Simulation summary

When Ti12BCSi4 (space group No. 189) is calculated with GGA-PBEsol (remark: doubtful: it includes the strain energy of another functional's geometry), the mixing energy relative to Ti6BSi2 and Ti6CSi2 in the P-62m structure is -3.172 meV/atom.